1. In4 Pb1 Pd6 Sn1 in C2/m: PET-OMat-S (machine-learned potential) bulk modulus 94 GPa